First-principles data

Al on Zr's site next to Cl on O's site in monoclinic ZrO2 in P21/c (charge -1, spin 1/2, on the O site with 3 Zr at a mean 2.09 Å, about C1 symmetry, nucleus: Zr with 7 O at 2.05 to 2.30 Å, 3.29 Å from the atom with the most spin) was studied in DD-PBE0 on HSE06 geometries (remark: hardly checked against measurements for such a metal; the orbital term is left out, and may be large; the isotropic part lacks core polarization), where its Zr-91 spin-dipolar hyperfine constant A_dip (A∥ = A_iso + 2A_dip) equals -1.25 MHz.